Task: estimate the SevenNet-0 (machine-learned potential) result for ScNbO4 [C2/c, monoclinic] (remark: without LO-TO splitting).
Answer: maximum zone-center phonon frequency (no LO-TO splitting) 771 cm-1

Task: estimate the r2SCAN result for Pb4Sn2S2TeSe3 [C2] (remark: doubtful).
Answer: conduction-band effective mass 0.14 m0

Task: estimate the HSE06 result for YBi3O4Se2 [Amm2, orthorhombic] (+0.5% biaxial strain in the (001) plane).
Answer: theoretical band gap Eg 2.1 eV

Q: What does HSE06 give for PbGe7 [P-4m2, tetragonal] (remark: without LO-TO splitting)?
A: The maximum zone-center phonon frequency (no LO-TO splitting) is 282 cm-1.